## GaAl5Sb6 (space group No. 115)
DFT-r2SCAN results
density ρ: 4.395 g cm⁻³
mean nearest-neighbour (NN) spacing: 2.673 angstrom
cell parameter a: 4.370 angstrom
lattice constant c: 18.50 angstrom
avg. NN distance at the Sb site (4 neighbors): 2.674 angstrom

## Ba2P (space group I41/amd)
DFT-r2SCAN results
density ρ: 3.458 g cm⁻³
mean nearest-neighbour (NN) spacing: 3.156 angstrom
cell parameter a: 6.464 angstrom
lattice constant c: 14.05 angstrom
avg. NN distance at the Ba site (3 neighbors): 3.220 angstrom

## Mg2PbSnS4 (space group No. 25)
DFT-HSE06 results
density ρ: 4.766 g cm⁻³
mean nearest-neighbour (NN) spacing: 2.642 angstrom
cell parameter a: 3.839 angstrom
b: 5.661 angstrom
lattice constant c: 8.060 angstrom
avg. NN distance at the S site (6 neighbors): 2.806 angstrom

## Ta2NbC2N (space group No. 8)
DFT-r2SCAN results
density ρ: 12.11 g cm⁻³
mean nearest-neighbour (NN) spacing: 2.231 angstrom
cell parameter a: 6.028 angstrom
b: 5.731 angstrom
lattice constant c: 7.968 angstrom
lattice angle β of the conventional cell: 100.9 degrees